First-principles data

- ZrSeS2, Hf incorporated on the Zr sublattice (HfZr) (next to 4 S and 4 Se) in a sheet, 1-in-8 replacement: HSE06@PBE computed widest gap near the Fermi level 1.894 eV, computed gap between filled and empty levels 1.894 eV
- tetragonal ordered AlP0.5As0.5 (P-4m2, tetragonal), neutral vacancy on the P sublattice (VP) (site 1 of 2), simulation box of 24 atoms: DFT (LDA) computed widest gap near the Fermi level 0.638 eV, computed gap between filled and empty levels 0.000 eV
- Ag4ClI3 (P3m1), neutral Cl-on-I antisite (site 2 of 3), 32-atom cell: PBE+D3(BJ) computed widest gap near the Fermi level 1.213 eV, computed gap between filled and empty levels 1.213 eV
- Rb2CaSnCl6 (R3): HSE06@PBE computed widest gap near the Fermi level 4.573 eV, computed gap between filled and empty levels 4.573 eV